DFT results

Compound; Space group; Case; Functional; Remark; Work function [eV]
(100)-oriented Ir1 La3 surface; Pnma, No. 62; 11.0 Å thick film; mBEEF; -; 2.89
Mo1 S3 Se1 Ta1; Cm, No. 8; nanosheet, 3-layer stack; DFT (LDA); doubtful; 5.90
(100)-oriented B1 Co1 N1 Sc1 surface; P4/nmm, No. 129; 8.2 Å thick film; DFT-HSE06; -; 3.77
Nb4B2SnS; P-6m2; (11-20) surface, 6.6 Å film; DFT-r2SCAN; -; 4.07
(110)-oriented Ag1 Cu3 surface; P4/mmm, No. 123; 3.8 Å thick film; HSE12; -; 4.46
(11-20)-oriented C2 Hf3 N2 Zr1 surface; R3m, No. 160; 6.5 Å thick film; DFT-r2SCAN; -; 3.24
SnGeSe2; -; Bi substituting for Se (next to 2 Ge and 1 Sn) in a sheet, 1 in 16; rVV10; doubtful; 4.16
(101)-oriented Al1 B1 Nb4 surface; P4/mcc, No. 124; 5.8 Å thick film; DFT-HSE06; -; 3.73